First-principles data

## a-InGaZnO4 (low density, 5.24 g/cc), 24 Ga atoms, pristine, quenched model 1
r2SCAN meta-GGA results
remark: not checked against measurements; a learned potential made the glass
one-sigma scatter of initial-state 1s BE shifts among Ga atoms: 0.29 eV
lowest initial-state Ga 1s BE shift relative to the site average: -0.74 eV
max. initial-state Ga 1s BE shift (vs. the mean of these Ga atoms): 0.74 eV